Simulation summary

| crystal | space group | method | G-modulus [GPa] | E [GPa] |
|---|---|---|---|---|
| hexagonal LiGaGe | #186 | r2SCAN | 47 | 113 |
| V4W3Al | Pmmm | PBEsol | 83 | 223 |